r²SCAN gives CsNO2 (cesium nitrite) (P3121) a net magnetic moment of 0.00 μB per atom. r²SCAN gives TaNi6Be (Fm-3m) (remark: the magnetic order is undecided) a net magnetic moment of 0.07 μB per atom. HSE06 predicts that ZnSO4 (zinc sulfate) (Pna21) has a net magnetic moment of 0.00 μB per atom. r²SCAN predicts that LaHfF7 (P21/c) has a net magnetic moment of 0.00 μB per atom. PBEsol predicts that Zr19TiSnSb12N3 (P312) has a net magnetic moment of 0.00 μB per atom. r²SCAN+rVV10 predicts that Ta5Mo3AsSe15 (Cm) has a net magnetic moment of 0.00 μB per atom. HSE06 gives CsLaNb2O7 (Pmc21) a net magnetic moment of 0.00 μB per atom. r²SCAN+rVV10 predicts that Tb7As3Se6 (P-31m) (remark: 4f moments left out) has a net magnetic moment of 0.00 μB per atom. r²SCAN gives HfGaAlGe (I-4m2) a net magnetic moment of 0.00 μB per atom. r²SCAN gives ordered Na0.5Li1.5O (P4/nmm) a net magnetic moment of 0.00 μB per atom. r²SCAN predicts that KBe4P3 (Cmcm) has a net magnetic moment of 0.00 μB per atom. r²SCAN gives Zr16Au17In15 (I-43m) a net magnetic moment of 0.00 μB per atom. r²SCAN+rVV10 gives MgInAsTe (P3m1) a net magnetic moment of 0.00 μB per atom. HSE06+D3 predicts that Cd5Zn(OH)S5Cl (Pm) has a net magnetic moment of 0.00 μB per atom. r²SCAN+U gives FeGaCrO4 (Imma) a net magnetic moment of 0.00 μB per atom. r²SCAN predicts that Ti11Ta9Ge6C16As2 (R-3m) has a net magnetic moment of 0.00 μB per atom. r²SCAN gives V12Re3Ru (Pm-3m) a net magnetic moment of 0.00 μB per atom. r²SCAN predicts that TiTaFe4Al2 (P4/mmm) (remark: the magnetic order is undecided) has a net magnetic moment of 0.11 μB per atom. HSE06 gives Sr4Ga6O12(O2) (R3) a net magnetic moment of 0.00 μB per atom. HSE06 predicts that NaCuZnTe2 (P3m1) has a net magnetic moment of 0.00 μB per atom. r²SCAN+U predicts that murdochite-type Ni6MnO8 (remark: the magnetic order is undecided) has a net magnetic moment of 0.20 μB per atom. r²SCAN predicts that Sc6Nb3C8 (P-1) has a net magnetic moment of 0.05 μB per atom. r²SCAN predicts that MgZn2As2 (P42/nmc) has a net magnetic moment of 0.00 μB per atom. r²SCAN predicts that CsLuSc2Hf2N6 (P-3m1) has a net magnetic moment of 0.00 μB per atom.